Calculated properties

At the r2SCAN level, Al5 Ca1 Pd3 in #63 shows a λ_dip (reflectance) of 460 nm and a minimum reflectance of the dip of 39 %.